When La6FeTl2 [No. 189] (gap: HSE06) is calculated with r2SCAN+rVV10, with independent particles, the absorber thickness for OD = 3 at λ = 193 nm is 58 nm, the n (film, λ = 193 nm) is 0.97 and the 193 nm k value of the film is 1.97.